## Ir<sub>2</sub>Li<sub>6</sub>O<sub>7</sub> (P-1, triclinic)
HSE06 results
calculated band gap: 1.4 eV

## CrPd14Al (P4/mmm)
r2SCAN results
calculated band gap: 0.0 eV

## Bi<sub>2</sub>SrF<sub>11</sub> (Ibam, orthorhombic)
HSE06 results
calculated band gap: 0.0 eV

## ZrPdLa<sub>2</sub>S<sub>5</sub> (Cmc2<sub>1</sub>, orthorhombic)
HSE06 results
calculated band gap: 0.2 eV

## Mn<sub>2</sub>ZnTl<sub>3</sub>F<sub>9</sub> (P-3m1, trigonal)
r²SCAN+U results
calculated band gap: 3.5 eV

## PuTl<sub>2</sub>O<sub>2</sub>Cl<sub>4</sub> (C2/m, monoclinic)
HSE06 results
calculated band gap: 2.1 eV

## Hg5InI (Imm2)
HSE06 results
calculated band gap: 0.0 eV

## Co2ScSbO6 (R3)
HSE06 results
calculated band gap: 3.7 eV

## MgAs<sub>2</sub>O<sub>6</sub> (P-31m, trigonal)
GW (G0W0 from r²SCAN) results
calculated band gap: 6.2 eV

## HgPb<sub>2</sub>Cl<sub>4</sub> (C2/m, monoclinic)
HSE06 results
calculated band gap: 2.3 eV

## NpCoTlS<sub>3</sub> (Cmcm, orthorhombic)
HSE06 results
remark: HSE06's gap comes out well under the semilocal one, so its electrons may have settled in another state
calculated band gap: 0.0 eV

## TiPaAlO<sub>6</sub> (P-31c, trigonal)
HSE06 results
calculated band gap: 4.5 eV

## BiSr<sub>2</sub>O<sub>4</sub> (Pbam, orthorhombic)
HSE06 results
calculated band gap: 0.0 eV

## Lu<sub>3</sub>Gd<sub>5</sub>O<sub>12</sub> (I2<sub>1</sub>2<sub>1</sub>2<sub>1</sub>, orthorhombic)
HSE06 results
calculated band gap: 5.0 eV

## VCrO<sub>3</sub> (C2, monoclinic)
HSE06 results
calculated band gap: 2.8 eV

## Na<sub>6</sub>Po<sub>2</sub>O (P-3m1, trigonal)
HSE06 results
calculated band gap: 1.4 eV

## Cr4O7 (P-1)
HSE06 results
calculated band gap: 0.3 eV

## Tl3Mn2NpSe6 (C2/m)
HSE06 results
calculated band gap: 0.0 eV

## Fe<sub>2</sub>Li<sub>6</sub>O<sub>7</sub> (P-1, triclinic)
HSE06 results
calculated band gap: 2.6 eV

## Pm<sub>2</sub>LiCsS<sub>4</sub> (Cmcm, orthorhombic)
HSE06 results
remark: 4f levels left out
calculated band gap: 2.7 eV

## TcNpBaO<sub>6</sub> (P312, trigonal)
HSE06 results
calculated band gap: 2.4 eV

## C<sub>22</sub>H<sub>26</sub>O<sub>4</sub> (P-1, triclinic)
HSE06 results
calculated band gap: 3.6 eV

## MnCaCsBr<sub>5</sub> (C2/c, monoclinic)
HSE06 results
calculated band gap: 5.3 eV

## MnTe<sub>2</sub>S<sub>6</sub> (C2/m, monoclinic)
HSE06 results
calculated band gap: 0.2 eV